Task: estimate the GGA-PBEsol result for a slab model of the (101) surface of TiAg (≈14 Å thick, Ag → Au substitution at the outermost Ag sites).
Answer: density of states within about 0.2 eV of the Fermi level 0.757 states/eV per atom

Q: What does r2SCAN+rVV10 give for the (110) surface of Sc2IrAl [P4/mmm] (9.3 Å film)?
A: The density of states within about 0.2 eV of the Fermi level is 0.586 states/eV per atom.

Task: estimate the HSE12s result for a (11-20)-oriented surface of TaVB4 [P6/mmm, No. 191] (slab thickness = 4.6 Å).
Answer: density of states within about 0.2 eV of the Fermi level 0.305 states/eV per atom

Q: What does LDA give for a (111)-oriented surface of nickel (Ni) [Fm-3m, No. 225] (slab thickness = 10.0 Å)?
A: The density of states within about 0.2 eV of the Fermi level is 1.797 states/eV per atom, the spin polarisation near the Fermi level is -80.25 % and the largest spin moment on one atom is 0.670 μB.

Task: estimate the BEEF-vdW result for a (100)-oriented surface of Ni6SbTe2 [I4mm, No. 107] (slab thickness = 5.6 Å).
Answer: density of states within about 0.2 eV of the Fermi level 0.922 states/eV per atom

Q: What does r²SCAN give for PtPd3 [P-6m2, No. 187]?
A: The density of states within about 0.2 eV of the Fermi level is 1.932 states/eV per atom and the mean Fermi velocity is 2.666 10⁵ m/s.

Task: estimate the r2SCAN+rVV10 result for a (100)-oriented surface of NiIn2 [Fddd, No. 70] (slab thickness = 7.9 Å).
Answer: density of states within about 0.2 eV of the Fermi level 0.479 states/eV per atom

Q: What does GGA-PBEsol give for the (100) surface of V5Mo [Cmmm] (6.3 Å film)?
A: The density of states within about 0.2 eV of the Fermi level is 1.498 states/eV per atom.